bare Mo(110) surface, Mo atom (bonded to 6 C, and to Mo of the surface) of intact adsorbed Mo(CO)6, coverage = 0.89/nm2
functional: r2SCAN ΔSCF on r2SCAN+rVV10 geometries
remark: not checked against measurements; partly dissociated, with a bond stretched by over 18%; less sure for a transition metal in a compound
core-level Mo 3d5/2 binding-energy shift (relative to Mo bonded to 6 C in gaseous hexacarbonylmolybdenum, after adding the adsorbate-free surface's work function): -2.16 eV
initial-state part of the Mo 3d5/2 shift (relative to Mo bonded to 6 C in gaseous hexacarbonylmolybdenum, after adding the adsorbate-free surface's work function): 0.41 eV
final-state (screening) part of the Mo 3d5/2 shift (relative to Mo bonded to 6 C in gaseous hexacarbonylmolybdenum, after adding the adsorbate-free surface's work function): -2.57 eV